Computed values

Sr2Ba2AsPH2 (P21, No. 4) by r2SCAN+rVV10 → pressure coefficient of the mean refractive index 25.92 10⁻³ per GPa, maximum stress-optic constant C 18.92 per TPa, maximum M_2 (longitudinal acoustic mode) 48.89 10⁻¹⁵ s³/kg, max. Brillouin FOM (n⁷p²/ρv) 1270 10⁻⁹ m² s/kg
Ga5P3Se3 (Pmc21, No. 26), (100) facet by r2SCAN+rVV10 → surface energy γ 0.7 J m-2
La3PdGa3Si2 (P-62m), (20-21) surface by r2SCAN → work function Φ 3.3 eV
MoO2 (I4/m) by r2SCAN+U → total magnetic moment per atom 0.7 μB/atom
CuZnSe2 (R3m) by r2SCAN → width of the transparency window above the lowest plasmon 0.59 eV, hyperbolic bandwidth 0.03 eV, CIELAB chroma C*_ab 17, CIE L* 32, a* (+ red, − green) 3, CIE b* -17
InSb10Te (P3m1, No. 156) by r2SCAN+rVV10 → total magnetic moment per atom 0.0 μB/atom
NaCl-type scandium monosulphide by r2SCAN → ΔH_f -2.1 eV/atom [expt.: formation enthalpy = -413 kJ/mol (NaCl type, 298 K)]
tolovkite (IrSbS) by r2SCAN+rVV10 → shear modulus μ 99 GPa, modulus of elasticity in tension 246 GPa
Sc2OS (P63/mmc, No. 194), (10-11) facet by r2SCAN+rVV10 → work function Φ 3.5 eV
RuTaSi (Pnma, No. 62) by optB86b-vdW → ΔH_f -0.6 eV/atom
Cu3WO6 (Pa-3), temperature: 300 by r2SCAN+U → four-phonon contribution to the total scattering rate of heat-carrying phonons at 300 K (BTE, r2SCAN+U) 19.4 %, mean free path at which the normalized cumulative κ_ph reaches 0.5 at 300 K in r²SCAN+U BTE calculations 31.4 nm
NdMnB4 (Pbam) by r2SCAN → bulk modulus 170 GPa
AlCdGe3Si3AsS (Cm, No. 8) by r2SCAN → lattice thermal conductivity along the a axis at 300 K from the Boltzmann transport equation with r2SCAN 9.44 W/(m K), lattice thermal conductivity along the b axis at 300 K (BTE, r2SCAN) 19.15 W/(m K), r2SCAN BTE lattice thermal conductivity along c at 300 K 12.12 W/(m K), r2SCAN BTE mean free path Λ_50 at 50% thermal conductivity accumulation at 300 K 147.0 nm, κ_L (avg., isotopically pure, 300 K, r2SCAN-BTE) 14.50 W/(m K), four-phonon scattering rate of heat-carrying phonons normalized to their total rate at 300 K (Boltzmann equation, r2SCAN functional) 11.5 %
Ti5Sr2O12 (Amm2, No. 38) by r2SCAN → high-frequency dielectric constant 5.50, min. optical phonon freq. (Γ point) 32 cm-1, highest Γ-point phonon frequency including LO–TO splitting 853 cm-1, lowest IR-active phonon frequency 90 cm-1, zero-frequency birefringence 3.83
LiSr4B3P6 (Im-3m) by r2SCAN → shear modulus μ 20 GPa, modulus of elasticity in tension 52 GPa
La3MgH4 (P4/mmm) by r2SCAN → ΔH_f -0.6 eV/atom